{"compound": "orthorhombic Ba2CdTe3(100) slab", "space_group": "Pnma, no. 62", "method": "r²SCAN", "specific surface energy [J m⁻²]": 0.42}